Simulation summary

When the reaction Ir(MeCp)(chd)(g) + 9/4 CH3OH(g) → Ir(s) + 6 C2H4(g) + 9/4 CO(g) (chd: 1,3-cyclohexadiene) is calculated with RPBE//rev-vdW-DF2 (remark: this method missed its lab check, putting depositions too far uphill), the electronic energy change of the reaction, ΔE is 2.75 eV, the ΔrG at 200 °C, pi = 1 bar for every gas is -1.75 eV, the ΔrG at 300 °C, pi = 1 bar for every gas is -2.58 eV and the ΔrG at 400 °C, pi = 1 bar for every gas is -3.41 eV.
We ran r2SCAN+rVV10 on acetylacetone (enol) adsorbed on fluorinated monoclinic HfO2(-111), with 18.3 F per nm² (molecular adsorption, coverage 0.76 nm⁻²) (remark: not checked against measurements; the surface is metastable, as it has a lower form; a bond of the surface opens) and found that its adsorption energy E_ads (negative = exothermic) is -1.54 eV.
We ran harmonic transition-state theory on optB88-vdW//rev-vdW-DF2 on *CH2CCCHCHCHCO → *CH2CCCHCHCHC + *O over Rh(211) (remark: the same calculation in rev-vdW-DF2 missed its lab check on barriers) and found that its log10 of the forward rate coefficient in s⁻¹ at 200 °C is 2.8, its log10 of the forward rate coefficient in s⁻¹ at 300 °C is 4.5, its log10 of the forward rate coefficient in s⁻¹ at 400 °C is 5.7 and its lg(k_rev/s⁻¹) at 300 °C, site-normalised, unit coverages is 0.8.
We ran rev-vdW-DF2 on CH3CH2CH2CH3* dissociation into CH3CH2CH2CH2* and H* on the Si-terminated C49-TiSi2(021) surface (a < c < b) (remark: not checked against measurements) and found that its reaction energy for separately adsorbed reactants and products is -0.50 eV.
We ran PBE0-D3(BJ)//ωB97X-D3(BJ) on gaseous RuClBr (name: bromochlororuthenium) (remark: not checked against measurements) and found that its vertical ionisation energy (VIE) is 9.70 eV, its adiabatic IE is 9.44 eV, its vertical electron affinity (VEA) is 2.48 eV, its electron affinity E(optimized neutral) − E(optimized anion) is 2.54 eV and its vertical detachment energy of the anion is 2.61 eV.
When the reaction Si-CH3 + HF → Si-F + CH4 of one molecule with one Si-CH3 bond in amorphous SiC:H with a hydrogen content of 42 at.% (simulation cell Si40C44H60) (at one 1.89 Å bond picked for a low product, with the attacked Si bonded to 4 C, and the leaving C to 3 H and 1 Si at angles of 104°, 109° and 122° to the bond) is calculated with rev-vdW-DF2 on r2SCAN+rVV10 geometries (remark: the same calculation in r2SCAN+rVV10 missed its lab check on reaction energies; the glass is a bond-switching model), the overall reaction energy from the separated molecule and glass to the reacted glass and gaseous by-product (negative if exothermic) is -1.72 eV.
When O on As's site in zinc-blende GaAs (F-43m) (charge 0, spin 1/2, about C3v symmetry) is calculated with HSE06 (remark: this charge is never the stable one), the spin population summed over all As atoms is 0.31 electrons, the spin population summed over all Ga atoms is 0.60 electrons and the spin population summed over all O atoms is 0.09 electrons.
When polar orthorhombic HfO2 (space group Pca2_1) with 6.25% of the cations replaced by Al and 6.25% by V (unstressed, one Hf28Al2V2O64 special quasi-random structure, single-domain, long axis labelled 1, positive 3 along the polarization relative to the fluorite parent phase) is calculated with PBEsol (remark: not checked against measurements), the thin-film piezoelectric coefficient d33,f along c, substrate-clamped is -4.64 pm/V.
When dissolved W in Ta2C (P-3m1) (rich limits set by the pure elements or spontaneous vacancies, ignoring other compounds) is calculated with PBEsol on r2SCAN geometries (remark: not checked against measurements), the activation energy for interstitial diffusion at equilibrium under Ta-rich conditions, referenced to the most stable site is 9.97 eV and the activation energy for interstitial diffusion at equilibrium under C-rich conditions, referenced to the most stable site is 10.97 eV.
When B_i in cubic In2O3 (1×10²⁰ cm⁻³ of defects in the +3 charge state, neglecting phonon-carrier scattering) is calculated with r2SCAN + T-matrix and Boltzmann transport (remark: this method missed its lab check on dopants that give free carriers; the defect's scattering is probably a little low), the phonon thermal conductivity at 300 K including only the defect's force-constant perturbation and not its mass is 9.83 W/m-K.
We ran ωB97X-D3(BJ) on the Zn(CH2)(CH3) + H2O abstraction channel of the gas-phase Zn(CH3)2 + OH reaction and found that its activation entropy at 298 K and 1 bar relative to the separated reactants on the doublet surface is -120.7 J/(mol K) and its ΔE_ZPE (doublet TS minus separated reactants) is -4.8 kJ/mol.
When a free-standing (001) film of 6 cation layers cut from monoclinic (P21/c) ZrO2 (2×1 cell, bare) is calculated with one-shot HSE06 on r2SCAN+rVV10 orbitals and geometries (remark: not checked against measurements; the k-mesh can miss a band edge), the χ (bulk CBM, two-surface average) is 3.72 eV.
When an O atom (bonded to 2 In and 1 Ga; 3.77 Å from the defect) at an O vacancy (charge +2; the missing O was bonded to 1 In and 2 Ga; nearest metals Ga at 1.7 Å, Ga at 1.9 Å, In at 2.2 Å, In at 3.2 Å and Ga at 3.5 Å) in amorphous In-Ga oxide (In:Ga = 1:2) is calculated with r2SCAN (remark: not checked against measurements; a learned potential made the glass; without the cell's charged background, about 0.2 eV higher per unit of positive charge; with the core hole its sign may differ), the initial-state O 1s core-level binding energy shift relative to the O average in the defect-free film is -0.82 eV and the initial-state O 1s core-level binding energy shift relative to the same atom in the defect-free structure is 0.00 eV.
We ran B2GP-PLYP-D3(BJ)//ωB97X-D3(BJ) on gaseous SiEt (name: ethylsilicon) and found that its electron affinity E(optimized neutral) − E(optimized anion) is 0.81 eV.
We ran B2GP-PLYP-D3(BJ)//ωB97X-D3(BJ) on the gas-phase dissociation Rh(CO)(CNMe) → Rh(CNMe) + CO (CNMe: methyl isocyanide) (remark: not checked against measurements) and found that its bond dissociation energy (BDE) at 0 K is 1.95 eV.
When gaseous In(OAc)3 (name: tris(acetato)indium) is calculated with PBE0-D3(BJ)//ωB97X-D3(BJ) (remark: not checked against measurements), the vertical ionisation energy (VIE) is 9.98 eV, the adiabatic ionization energy (rearranged cation) is 9.43 eV, the electron affinity E(optimized neutral) − E(optimized anion) is 0.94 eV and the vertical detachment energy of the anion is 2.96 eV.
When amorphous Ta4N5 with one Ta atom replaced by Nb (average over sites) is calculated with PBEsol on r2SCAN geometries (remark: not checked against measurements; a learned potential made the glass; sites were chosen for an easy hop of the host's atom), the binding energy with an adjacent tantalum vacancy, positive when binding is favorable is -0.12 eV, the activation barrier for a jump into an adjacent vacant Ta site is 0.90 eV and the Ea(vacancy hop) − Ea(Ta self-hop), from barrier difference minus vacancy binding is 0.07 eV.
We ran RPBE//rev-vdW-DF2 on the adsorbate reaction SiF* + H* ⟶ HF* + Si* on the (321) surface of molybdenum (remark: not checked against measurements) and found that its reaction energy for separately adsorbed reactants and products is 1.44 eV.
When Zn_Sn in free-standing puckered monolayer SnSe is calculated with HSE06 (remark: such sites, shapes and spins missed their lab check), the spin magnetic moment per supercell, charge state -1 is 1 μ_B, the nearest-neighbour Zn–Se distance in charge state -1 is 2.46 Å, the Bader partial charge on the Zn atom, cell charge -1 is 0.82 e, the spin magnetic moment per supercell, charge state -2 is 0.0 μ_B, the nearest-neighbour Zn–Se distance in charge state -2 is 2.43 Å and the Bader partial charge on the Zn atom, cell charge -2 is 0.82 e.
When N on C's site next to P on Si's site in 4H-SiC (P63mc) (4H polytype, charge 0, on the C site with 4 Si at 1.88 to 1.90 Å and the Si site with 4 C at 1.88 to 1.89 Å) is calculated with r2SCAN, the average net Bader charge of 2 carbon atoms at a distance of 4.1 Å from the defect centre is -2.74 e, the Bader partial charge q on one carbon atom lying 4.3 Å from the defect center is -2.73 e and the Bader partial charge q on one carbon atom lying 5.3 Å from the defect center is -2.73 e.
When the gas-phase dissociation Fe(chd)(CO)2 → Fe(CO)2 + chd (chd: 1,3-cyclohexadiene) is calculated with ωB97M-V//ωB97X-D3(BJ) (remark: not checked against measurements; a ground state's spin is unsure), the bond dissociation energy (BDE) at 0 K is 1.74 eV.
We ran RPBE + dilute-defect thermodynamics on HfSi (Pnma) (off-stoichiometric, +0.2 at.% Si) (remark: the same calculation in r2SCAN missed its lab check on diffusion in compounds; a lower path may exist) and found that its Q_eff (E_f + Em) for diffusion via Hf vacancies, ∥ a, 300 °C is 4.34 eV, its total effective activation energy Qa for diffusion parallel to the a axis by the Si antisite/vacancy defect pair at 300 °C, sum of formation and migration terms is 4.03 eV, its Q_eff for a-axis diffusion via divacancies at 300 °C, E_f + Em is 5.51 eV and its Q_eff (E_f + Em) for diffusion via Hf interstitials, ∥ a, 300 °C is 10.76 eV.
When the gas-phase dissociation SiF2(OSiH3)⁻ → SiF(OSiH3) + F⁻ is calculated with ωB97M-V//ωB97X-D3(BJ) (remark: not checked against measurements), the energy change on dissociation at 0 K is 3.41 eV.
When the mean line of the regular Ga atoms inside the GaAs in a stack of Al2O3 on As-terminated GaAs(001) is calculated with PBEsol on HSE06 geometries (remark: one small model of the interface), the standard deviation of the initial-state Ga 2p core-level shift across atoms is 0.04 eV.
We ran r2SCAN on vacancy-mediated Mo diffusion in Ta4N3 (I4/mmm) (ordered alloy, substitutional on the Ta site, paired with a Ta vacancy) and found that its Q_Bader(Mo), lowest-energy state is 0.89 e, its μ(Mo) in the lowest-energy state is 0.0 μ_B, its ground-state relaxation volume is -4.6 Å^3 and its d_min(Mo-N) in the lowest-energy configuration is 2.21 Å.
When the etch step (*N)2(*NH)Si(OH) + HCl(g) → (*N)2(*NH)SiCl + H2O(g) (HCl replacing OH) on β-Si3N4(0001) (OH: 6.0 nm⁻², NH: 6.0 nm⁻²) (simulation cell of 1.50 nm²) is calculated with transition-state theory on rev-vdW-DF2//r2SCAN+rVV10 (remark: r2SCAN+rVV10 missed its lab check on barriers; a lower path may exist; the surface is metastable, as it has a lower form), the base-10 logarithm of the reaction rate in s⁻¹ per unoccupied site, starting from the gaseous reactant at 1 Torr and 25 °C is -23.5, the base-10 logarithm of the reaction rate in s⁻¹ per unoccupied site, starting from the gaseous reactant at 1 Torr and 250 °C is -12.4, the base-10 logarithm of the reaction rate in s⁻¹ per unoccupied site, starting from the gaseous reactant at 1 Torr and 600 °C is -6.4, the decadic logarithm of the barrier-crossing rate constant in s⁻¹ from the adsorbed state at 25 °C is -18.7, the decadic logarithm of the barrier-crossing rate constant in s⁻¹ from the adsorbed state at 250 °C is -5.4 and the decadic logarithm of the barrier-crossing rate constant in s⁻¹ from the adsorbed state at 600 °C is 1.7.
When the gas-phase dissociative electron attachment e⁻ + Mo(NtBu)F → MoF⁻ + NtBu is calculated with B2GP-PLYP-D3(BJ)//ωB97X-D3(BJ) (remark: not checked against measurements; a ground state's spin is unsure), the 0 K thermochemical limit for the reaction is 4.34 eV.
We ran transition-state theory on optB88-vdW//r2SCAN+rVV10 on the reaction Ru(tmm)(CO)3 → Ru(CO)3* + tmm* (Ru(tmm)(CO)3 = tricarbonyl(trimethylenemethane)ruthenium) at a full inhibitor layer of 2,2,6,6-tetramethyl-3,5-heptanedione (enol) (bound by Hthd → C11H19O2* + ½ H2; 1.3 per nm²) on bare Cu(111) (1.48 nm² cell, gas at 10 Pa) (remark: not checked against measurements; from a constrained structure, not a true saddle; the inhibitors move aside, over an unknown barrier; the top may be a constrained point on the way into the layer; with estimated vibrations) and found that its log10 of the net rate per site in s⁻¹ at 150 °C, ignoring competing reactions is -9.2, its log10 of the net rate per site in s⁻¹ at 250 °C, ignoring competing reactions is -7.5 and its log10 of the net rate per site in s⁻¹ at 350 °C, ignoring competing reactions is -6.8.
We ran CCSD(T)//ωB97X-D3(BJ) on electron-impact dissociative attachment of AuCl2 gas forming AuCl and Cl⁻ (remark: not checked against measurements) and found that its 0 K thermochemical limit for the reaction is -1.17 eV.
When a shorted capacitor of polar (Pca21) Hf0.5Zr0.5O2 (001) between Nb(110) electrodes (8 cation planes thick, ordered alloy, bcc Nb strained to fit the film, abrupt single-domain model, polarization counted from cubic fluorite, at the interface that the polarization points away from) is calculated with r2SCAN+rVV10 (remark: not checked against measurements), the number of contacts per unit area between film O and electrode Nb atoms is 22.7 per nm², the min. contact length (film O to electrode Nb) is 2.11 Å, the mean contact distance between the film's oxygen and the electrode's niobium atoms is 2.24 Å, the number of contacts per unit area between film Zr and electrode Nb atoms is 15.1 per nm², the min. contact length (film Zr to electrode Nb) is 2.90 Å and the mean contact distance between the film's zirconium and the electrode's niobium atoms is 3.57 Å.
We ran r2SCAN-D4//ωB97X-D3(BJ) on the gas-phase dissociation Hf(tBu)Cl3 → Hf(tBu)Cl2 + Cl (remark: not checked against measurements) and found that its bond dissociation energy (BDE) at 0 K is 5.38 eV.
We ran r2SCAN ΔSCF on HSE06 geometries on a Ge atom (bonded to 2 O at 1.76 to 1.78 Å and 2 Ge at 2.47 Å; 0.6 Å into the Ge from the interface) in a stack of SiO2 on Ge(001) (remark: atoms' shifts narrowly missed their lab check; one small model of the interface) and found that its Ge 2p binding energy shift relative to the average inside the Ge layer is 0.88 eV.